| Formula | Case | Functional | Remark | Segregation energy from an interstitial site in bulk Ru (negative if bound) (most stable site) [eV] |
|---|---|---|---|---|
| B at the (11-23)[1-100] symmetric tilt grain boundary in hcp Ru | one solute atom per 0.83 nm² | DFT (PBEsol) | the same calculation in r2SCAN missed its lab check | -2.26 |